Within PET-MAD-S 1.6 (machine-learned potential), Ga4Al4As6BiSb (Pm, no. 6) is found to have a volume per atom of 24.7 Å3/atom. Within rMS-RPBEl, a neutral vacancy on the Pd sublattice (V_Pd) (site 4 of 4) in Zr2Pd9Cu intermetallic (P4/mmm, no. 123) (24-atom cell, from the pure elements) (remark: doubtful: it includes the strain energy of another functional's geometry) is found to have a formation energy E_f of 1.80 eV.